Within r2SCAN+U+rVV10, monoclinic bismuth iron iodide (BiFe₂I₈) (Cm) is found to have an EFG Vzz (Bi) of 4.20 ×10²¹ V/m², an asymmetry parameter η of the Bi EFG tensor of 0.25, a Bi NQCC (absolute value) of 42.9 MHz and a highest zero-field quadrupole resonance frequency of the Bi nuclei of 7.11 MHz. Within r2SCAN, RbScCr2O8 (P-3m1) is found to have a bulk modulus K of 34 GPa.